At the transition-state theory on optB88-vdW//r2SCAN+rVV10 level, the reaction O-[C4H12NSi]* + Hf(OtBu)4 → O-Hf(OtBu)3* + [C4H12NSi]OtBu (Hf(OtBu)4 = tetrakis(tert-butoxo)hafnium) at a full inhibitor layer of bis(dimethylamino)dimethylsilane (bound by SiMe2(NMe2)2 + H* → SiC4H12N* + C2H7N; 2.1 per nm²) on a-SiO2 with an OH site density of 4.1 sites/nm² (1.45 nm² supercell, gas pressure 10 Pa) (remark: not checked against measurements; crowded by its periodic images; one patch of a glass that a learned potential made; the slab has a lower form; with estimated vibrations) shows a lg(r_net / s⁻¹) per site, competing pathways excluded, T = 150 °C of -27.8, a lg(r_net / s⁻¹) per site, competing pathways excluded, T = 250 °C of -23.7 and a lg(r_net / s⁻¹) per site, competing pathways excluded, T = 350 °C of -20.8.